Simulation summary

| Formula | Space group | Case | Method | Remark | Result |
|---|---|---|---|---|---|
| zinc-blende gallium monoarsenide | F-43m | point defect F(As), q = +1, S = 1/2, approximate Cs symmetry | PBEsol on HSE06 geometries | this charge is never the stable one | integrated spin density summed over all As sites 0.31 electrons; integrated spin density summed over all F sites 0.07 electrons; integrated spin density summed over all Ga sites 0.61 electrons |
| alpha-quartz SiO2 | P3221 | As on Si's site next to F on O's site, charge -1, spin 1/2, about C1 symmetry | DFT-HSE06 | this charge is never the stable one | integrated spin density summed over all As sites 0.69 electrons; integrated spin density summed over all F sites 0.03 electrons; integrated spin density summed over all O sites 0.27 electrons; integrated spin density summed over all Si sites 0.01 electrons |
| elemental silicon-I | - | Va(Si)–As(Si) center, q = 0, S = 1/2, approximate Cs symmetry | DD-PBE0 on HSE06 geometries | - | integrated spin density summed over all As sites 0.01 electrons; integrated spin density summed over all Si sites 0.99 electrons |